gaseous MgMe, name: methylmagnesium / binary-encounter-Bethe (BEB) theory on G0W0 levels//ωB97X-D3(BJ) (remark: not checked against measurements) / total electron-impact ionization cross section at 8 eV 0.361 Å² / total electron-impact ionization cross section at 10 eV 1.02 Å² / total electron-impact ionization cross section at 12 eV 1.85 Å² / total electron-impact ionization cross section at 15 eV 3.09 Å² / total electron-impact ionization cross section at 20 eV 4.78 Å² / total electron-impact ionization cross section at 30 eV 6.59 Å²